Simulation summary

When the (101) surface plane of Tb2FeGa8 in P4/mmm (terminated by half a plane of Ga over Ga and Tb) is calculated with DFT-r2SCAN, the surface energy is 1.21 J/m2.

We ran DFT-r2SCAN on the (100) surface plane of Zr3GeN in Cmcm (terminated by Zr3GeN over Zr3GeN) and found that its surface energy is 2.23 J/m2.

We ran r2SCAN+U on the (10-11) surface of KCrO2 in R-3m (ending in half a plane of K over O) (remark: The ionisation energy lies outside the usual range, so it may be wrong) and found that its surface energy is 0.88 J/m2.

When the (100) surface of MnP-type FeAs in Pnma (ending in half a plane of Fe over As) is calculated with DFT-r2SCAN, the surface energy is 1.60 J/m2.

We ran DFT-r2SCAN on the (100) surface plane of cristobalite-type BAsO4 (terminated by O over O) and found that its surface energy is 0.66 J/m2.

When the (100) surface plane of orthorhombic CsPbBr3 (terminated by Br over Cs) is calculated with r2SCAN+rVV10, the surface energy is 0.24 J/m2.

When the (001) surface plane of Pt6B in C2/c (terminated by 3 Pt over B) is calculated with DFT-r2SCAN, the surface energy is 1.57 J/m2.

When the (112) surface plane of CaGa2Al2 in I4/mmm (terminated by Ga over CaAl2) is calculated with DFT-r2SCAN, the surface energy is 0.74 J/m2.

When the (210) surface of HfP2 in Pnma (ending in Hf over 2 P) is calculated with DFT-r2SCAN, the surface energy is 1.18 J/m2.

We ran DFT-r2SCAN on the (101) surface plane of Sr4(CN2)N2 in Pnma (terminated by Sr over N, N (out of CN), Sr, C (out of CN) and 2 N) and found that its surface energy is 0.64 J/m2.

We ran DFT-r2SCAN on the (001) surface of CoGaAl2 in Cmcm (ending in Al over CoGa) and found that its surface energy is 1.65 J/m2.

We ran DFT-r2SCAN on the (112) surface plane of tetragonal Pt2Si (terminated by Pt2Si over Pt2Si) and found that its surface energy is 1.52 J/m2.